According to PBEsol+SOC, Cu1 Ni3 (space group Fmmm) has a total magnetic moment per atom of 0.4 Bohr magnetons per atom.
At the r2SCAN level, As1 B4 P2 Sb1 (space group Pmm2) shows an orientationally averaged effective hole mass (harmonic average) of 0.254 m_0.
At the HSE06 level, Hg1 Li2 S3 Si1 Te1 (space group Cm) shows an avg. NN distance at the Li site (4 neighbors) of 2.507 Å.
According to optB88-vdW, Fe1 Ga1 In1 Mn1 (space group Pmmm) ((010) in-plane biaxial strain of -1%) has a volume of 15 A^3/atom.
At the PBEsol level, Mg4RhCu (space group P4/mmm) shows a minimum optical phonon frequency ω_min at the Γ point (imaginary modes negative) of 70.18 1/cm, a phonon-limited basal-plane resistivity at 300 K of 5.711 μΩ-cm, a phonon-limited resistivity along the c axis at 300 K of 6.525 μΩ-cm, an e-ph coupling constant of 0.183 and an electron mean free path λ (300 K) of 22.91 nm.
At the HSE06 level, H4 La2 S2 Sr1 (space group I4/mmm) (lattice fixed to that of SrAc2S2H4) (remark: without LO-TO splitting) shows a maximum zone-center phonon frequency (no LO-TO splitting) of 983 1/cm.
At the HSE06 level, MgTi3C (space group Pm-3m) shows a density of states within about 0.2 eV of the Fermi energy of 0.425 states/eV per atom.
At the PBEsol level, Au1 O2 Rh1 (space group P63/mmc) (remark: without LO-TO splitting) shows a maximum zone-center phonon frequency (no LO-TO splitting) of 636 1/cm.
According to HSE06, Hg1 Mg1 Se2 (space group P3m1) has a calculated lowest direct band-gap energy E_dir of 0.938 eV.
According to PBEsol, Ba1 Pd1 Zn2 (space group R-3m) has a bulk resistivity at room temperature of 32 μΩ-cm.
At the PBEsol+D3 level, CsRbKP (space group F-43m) shows a minimum optical phonon frequency ω_min at the Γ point (imaginary modes negative) of 72.02 1/cm.
At the r2SCAN level, HfTi2Ru (space group P4/mmm) shows a bulk resistivity × MFP, basal plane of 8.465 10⁻¹⁶ Ω m² and a ρ_0 × λ (∥ c) of 13.90 10⁻¹⁶ Ω m².